| compound | symmetry | system | theory | remark | result |
|---|---|---|---|---|---|
| chalcopyrite beryllium silicon nitride | - | - | r2SCAN50 | - | computed direct band gap 7.876 eV |
| AlIr2MnY | I-4m2 | - | DFT-r2SCAN | not the ground state; without LO-TO splitting | highest optical phonon frequency at Γ 314 1/cm |
| SrCa2Tl2As4 | C2/m | - | PET-OMat-S (machine-learned potential) | - | softest optical mode frequency at q = 0 (negative if unstable) 39.67 1/cm |
| BiMgPSn | #24 | - | DFT-PBEsol | - | ΔH$_{f}$ -0.10 eV/atom |
| Sr2CaTe3 | P-3m1 | - | SOGGA | - | elastic stiffness c13 27.43 GPa; elastic stiffness c33 58.52 GPa; elastic stiffness c44 31.87 GPa; Poisson's ratio (Voigt–Reuss–Hill average) 0.248; speed of sound (longitudinal, polycrystalline) 3.750 km s⁻¹; aggregate shear-wave velocity V$_{S}$ 2.171 km s⁻¹ |
| Ru$_{2}$Sc$_{3}$Zn | #123 | - | PET-OMat-S (machine-learned potential) | - | elastic stiffness c44 44.59 GPa; Poisson's ratio (Voigt–Reuss–Hill average) 0.304; speed of sound (longitudinal, polycrystalline) 5.061 km s⁻¹; aggregate shear-wave velocity V$_{S}$ 2.685 km s⁻¹; Debye temperature derived from elastic moduli 344.2 K |
| PtRhTa | #194 | - | vdW-DF-cx | - | ΔH$_{f}$ -0.57 eV/atom |
| Cu$_{3}$PtRh$_{2}$ | #6 | - | DFT-r2SCAN | - | N(E) within ~0.4 eV of E$_{F}$ 1.044 states/eV per atom |
| Al$_{2}$In$_{2}$PSb$_{3}$ | #115 | - | r2SCAN+SOC | - | harmonic average of the effective mass of holes over crystal directions 0.127 m0 |
| MgNi$_{2}$Ta | #123 | - | HSE03 | - | N(E) within ~0.2 eV of E$_{F}$ 0.314 states/eV per atom; avg. Fermi velocity v$_{F}$ 5.803 10⁵ m/s |
| Hf6ScInN2 | Amm2 | - | DFT-r2SCAN | - | ρ 11.48 g/cm³; mean NN distance 2.372 Å; cell parameter a 9.474 Å; cell parameter along the b axis 3.222 Å; c 11.93 Å; average bond length from In to its 11 closest atoms 3.130 Å |
| AuLiNb | #67 | 12 GPa | DFT (LDA) | - | N(E) within ~0.2 eV of E$_{F}$ 0.518 states/eV per atom |
| FeNbV | #74 | with the lattice vectors of NbMnFe | DFT-r2SCAN | without LO-TO splitting | highest optical phonon frequency at Γ 430 1/cm |
| Cd$_{2}$Mg$_{2}$Se$_{5}$Zn | #160 | - | DFT-r2SCAN | - | computed direct band gap 1.560 eV |
| Ru$_{2}$VZr | #123 | - | SevenNet-0 (machine-learned potential) | - | highest zone-center phonon frequency of the computed cell 212.5 1/cm; mixing energy relative to VRu and ZrRu in the Pm$\bar{3}$m structure 91.23 meV per atom |
| HfMoTi$_{2}$ | #71 | with the lattice vectors of HfTi$_{2}$Cr | DFT-PBEsol | - | N(E) within ~0.2 eV of E$_{F}$ 1.109 states/eV per atom; avg. Fermi velocity v$_{F}$ 3.311 10⁵ m/s |
| AgF$_{8}$ScSr$_{2}$ | #139 | - | r2SCAN+D3(BJ)-ATM | doubtful | harmonic average of the effective mass of holes over crystal directions 6.491 m0 |
| Cu$_{2}$NiPt | #123 | - | DFT-PBEsol | - | mean atomic volume 12.1 A^3/atom |
| Cs2AgCl7 | I4/mmm | - | DFT-PBEsol | without LO-TO splitting | highest optical phonon frequency at Γ 352 1/cm |
| Se$_{4}$SiTl$_{2}$Zn | #121 | - | DFT-r2SCAN | - | harmonic average of the effective mass of holes over crystal directions 0.624 m0 |
| C$_{2}$GeN$_{2}$S$_{2}$ | #2 | - | r2SCAN+rVV10 | - | ΔH$_{f}$ 0.16 eV/atom |
| CuTl3P2Te2 | P-4m2 | - | BLYP | doubtful: it includes the strain energy of another functional's geometry | ΔH$_{f}$ 0.05 eV/atom |
| Ga$_{2}$Ni$_{2}$Sn | #164 | - | PET-OMat-S (machine-learned potential) | - | bulk modulus B 106 GPa |
| TaRuIrAl | Pmmm | - | DFT-r2SCAN | - | softest optical mode frequency at q = 0 (negative if unstable) 87.35 1/cm |
| YLu3Co4C4 | I-42m | - | BEEF-vdW | - | net spin moment 0.15 Bohr magnetons per atom |
| AuBiGe | #156 | - | DFT-r2SCAN | - | ΔH$_{f}$ 0.13 eV/atom |
| AlMg$_{3}$Ti$_{4}$ | #123 | with the lattice vectors of Mg$_{3}$Sc$_{4}$Al | HISS | - | net spin moment 0.84 Bohr magnetons per atom |
| PbSSeSn$_{2}$Te | #107 | - | DFT-r2SCAN | - | mean atomic volume 29.2 A^3/atom |
| Cd$_{6}$SSe$_{5}$ | #156 | - | mBEEF | doubtful: it includes the strain energy of another functional's geometry | ΔH$_{f}$ -0.69 eV/atom |
| HgMgPbSnTe$_{4}$ | #10 | - | DFT-r2SCAN | - | ρ 7.201 g/cm³; mean NN distance 3.071 Å; cell parameter a 7.678 Å; cell parameter along the b axis 4.403 Å; c 7.718 Å; β angle of the conventional unit cell 110.3 degrees |
| CaMg$_{2}$Sr$_{3}$ | #123 | with the lattice vectors of Ba$_{3}$CaMg$_{2}$ | DFT-r2SCAN | - | e-ph resistivity at 300 K (I ∥ ab) 23.89 micro-ohm cm; e-ph resistivity at 300 K (I ∥ c) 24.18 micro-ohm cm; electron-phonon coupling parameter 0.286; mean free path of electrons at 300 K 8.277 nm |
| Na3VS3Se | R3m | on the lattice of Ag3VS3Se | DFT-HSE06 | - | softest optical mode frequency at q = 0 (negative if unstable) -98.20 1/cm |